{"formula": "ZnInGaO4", "sg": "R3m", "case": "vacancy on O's site, ordered model, (1 Ga + 3 In)-coordinated O site, neutral, 1e20 defects/cm³", "xc": "HSE06 (partly with r2SCAN force constants) + T-matrix and Boltzmann transport", "remark": "the same calculation in r2SCAN missed its lab check; the real, disordered material conducts heat much less well; a lower structure may have been missed; this charge state may not be the stable one", "mean defect-induced phonon scattering rate at 0.5 THz [ns⁻¹]": 0.078, "mean defect-induced phonon scattering rate at 1 THz [ns⁻¹]": 1.4, "mean defect-induced phonon scattering rate at 1.5 THz [ns⁻¹]": 10}